Simulation summary

PBEsol+DMFT predicts that Co2B (space group I4/mcm) (+0.5% uniaxial strain along [110]) has a largest lasting moment of a d shell in the paramagnet of 0.438 μB, a largest instantaneous moment of a d shell of 1.485 μB and a mass enhancement of the quasiparticles of 1.743.